[DFT (PBEsol)] VRuAg2 (space group P4/nmm, No. 129): density of states within about 0.4 eV of the Fermi energy = 0.523 states/eV per atom
[optPBE-vdW] Mg3Sc4Cu (space group P4/mmm), neutral Mg vacancy (12-fold site), 32-atom cell: density of states within about 0.4 eV of the Fermi energy = 1.178 states/eV per atom
[PBEsol+SOC] U4SbPN4 (space group Cmmm, No. 65): density of states within about 0.4 eV of the Fermi energy = 1.451 states/eV per atom, largest single-site spin moment (m_max) = 1.146 μB, magnitude of the largest atomic orbital magnetic moment = 1.287 μB
[DFT (PBEsol)] Ag6InAu (space group P4/mmm, No. 123): density of states within about 0.4 eV of the Fermi energy = 0.283 states/eV per atom, alloy formation enthalpy from the Pm-3m parent compounds Ag3In and Ag3Au = -2.763 meV/atom
[HSE06 hybrid DFT] RuPdSi4 (space group R-3m), Al substituting for Si (4-fold site), 25% Al: density of states within about 0.4 eV of the Fermi energy = 0.401 states/eV per atom
[r2SCAN meta-GGA] Y5Si3 (space group P6_3/mcm, No. 193), silicon-site nickel, 1 in every 12 substituted: density of states within about 0.4 eV of the Fermi energy = 0.643 states/eV per atom
[HSE06 hybrid DFT] La3Rh9B2Ge (space group P-3m1, No. 164), neutral rhodium vacancy defect (14-fold site), 30-atom supercell: density of states within about 0.4 eV of the Fermi energy = 0.361 states/eV per atom
[r2SCAN meta-GGA] BaIrIn4 (space group Pmma, No. 51): density of states within about 0.4 eV of the Fermi energy = 0.352 states/eV per atom
[HISS] Nb2Co12P7 (space group P-6): density of states within about 0.4 eV of the Fermi energy = 0.118 states/eV per atom, spin polarisation in the vicinity of the Fermi level = 80.42 %, largest single-site spin moment (m_max) = 1.654 μB
[r2SCAN+D3(BJ)-ATM+SOC] NbMo2Al8 (space group C2/m, No. 12): density of states within about 0.4 eV of the Fermi energy = 0.350 states/eV per atom
[HSE06 hybrid DFT] Pd3Au2Al (space group Cmmm, No. 65), palladium-site zinc (13-fold site), 16.7% Zn substitution: density of states within about 0.4 eV of the Fermi energy = 0.235 states/eV per atom
[r2SCAN meta-GGA] Ru4Rh3Co5 (space group P3m1, No. 156), rhodium-site platinum (site 1 of 3), 16.7% Pt substitution: density of states within about 0.4 eV of the Fermi energy = 1.015 states/eV per atom, spin polarisation in the vicinity of the Fermi level = -10.95 %, net spin magnetization integrated over the cell = 20.87 μB, largest single-site spin moment (m_max) = 2.095 μB